GaPt₅Sc₂ in Pbam
functional: r2SCAN meta-GGA
product of resistivity and electron mean free path along the least favourable axis: 21.4 ×10⁻¹⁶ Ω m²